Simulation summary

Crystal, System, Theory, Remark, Result
polar Pca2_1 ZrO2(111) slab between the (0001) faces of two ruthenium electrodes shorted together, "4 cation planes thick, hcp Ru strained to fit the film, abrupt single-domain model, polarization counted from cubic fluorite, at the interface that the polarization points away from", r2SCAN+rVV10, not checked against measurements, distance from the film's outermost cations to the electrode's first plane 2.90 Å; buckling of the electrode's first plane 0.16 Å; Bader charge of the nearer half of the electrode 1.43 e/nm²; mean Bader charge of the film's outermost O -1.25 e; greatest height of the film's O beyond its outermost cations 0.99 Å
polar Pca2_1 ZrO2(001) slab between the (111) faces of two silver electrodes shorted together, "8 cation planes thick, fcc Ag strained to fit the film, abrupt single-domain model, polarization counted from cubic fluorite, at the interface that the polarization points away from", r2SCAN+rVV10, not checked against measurements; the electrode is strained by up to 5.3%; the film reconstructed here, distance from the film's outermost cations to the electrode's first plane 3.20 Å; buckling of the electrode's first plane 0.33 Å; Bader charge of the nearer half of the electrode 2.19 e/nm²; mean Bader charge of the film's outermost O -1.26 e; greatest height of the film's O beyond its outermost cations 1.35 Å
"shorted HfO2-based FeCAP (Pca21 phase, (001) orientation) with NiSi2(001) electrodes terminated by silicon", "8 cation planes thick, fluorite-type NiSi2 strained to fit the film, abrupt single-domain model, polarization counted from cubic fluorite, at the interface that the polarization points toward", r2SCAN+rVV10, not checked against measurements; the electrode is strained by up to 6.7%; an electrode reconstructed, distance from the film's outermost cations to the electrode's first plane 2.26 Å; buckling of the electrode's first plane 0.04 Å; Bader charge of the nearer half of the electrode 1.52 e/nm²; mean Bader charge of the film's outermost O -1.48 e; greatest height of the film's O beyond its outermost cations 0.55 Å
wurtzite-phase AlN (0001) layer between two grounded B-terminated TiB2 (0001) contacts, "8 cation planes thick, AlB2-type TiB2 strained to fit the film, abrupt single-domain model, at the interface that the polarization points away from", r2SCAN+rVV10, not checked against measurements, distance from the film's outermost cations to the electrode's first plane 2.42 Å; buckling of the electrode's first plane 0.49 Å; Bader charge of the nearer half of the electrode 5.64 e/nm²; mean Bader charge of the film's outermost N -2.29 e; greatest height of the film's N beyond its outermost cations 0.58 Å
polar Pca2_1 ZrO2(001) slab between the (110) faces of two molybdenum electrodes shorted together, "6 cation planes thick, bcc Mo strained to fit the film, abrupt single-domain model, polarization counted from cubic fluorite, at the interface that the polarization points away from", r2SCAN+rVV10, not checked against measurements, distance from the film's outermost cations to the electrode's first plane 2.79 Å; buckling of the electrode's first plane 0.27 Å; Bader charge of the nearer half of the electrode 3.05 e/nm²; mean Bader charge of the film's outermost O -1.25 e; greatest height of the film's O beyond its outermost cations 1.50 Å
shorted metal-ferroelectric-metal structure of Pca2_1 HfO2(001) with N-terminated ZrN(111) as top and bottom electrodes, "8 cation planes thick, rock-salt ZrN strained to fit the film, abrupt single-domain model, polarization counted from cubic fluorite, at the interface that the polarization points toward", r2SCAN+rVV10, not checked against measurements; the electrode is strained by up to 6.9%; an electrode reconstructed, distance from the film's outermost cations to the electrode's first plane 1.98 Å; buckling of the electrode's first plane 0.23 Å; Bader charge of the nearer half of the electrode -3.24 e/nm²; mean Bader charge of the film's outermost O -1.27 e; greatest height of the film's O beyond its outermost cations 0.34 Å
a shorted capacitor of tetragonal (P4mm) PbTiO3 (001) between Pt(001) electrodes, "25 cation planes thick, ending in PbO, fcc Pt strained to fit the film, abrupt single-domain model, at the interface that the polarization points toward", r2SCAN+rVV10, not checked against measurements, distance from the film's outermost cations to the electrode's first plane 2.68 Å; buckling of the electrode's first plane 0.04 Å; Bader charge of the nearer half of the electrode -2.11 e/nm²; mean Bader charge of the film's outermost O -1.16 e; greatest height of the film's O beyond its outermost cations -0.48 Å
short-circuited Al(111)/wurtzite ZnO(0001)/Al(111) capacitor, "8 cation planes thick, fcc Al strained to fit the film, single domain, at the interface that the polarization points away from", r2SCAN+rVV10, not checked against measurements; an electrode reconstructed; an interface reacted, distance from the film's outermost cations to the electrode's first plane 2.90 Å; buckling of the electrode's first plane 2.21 Å; Bader charge of the nearer half of the electrode 23.59 e/nm²; mean Bader charge of the film's outermost O -1.74 e; greatest height of the film's O beyond its outermost cations 3.12 Å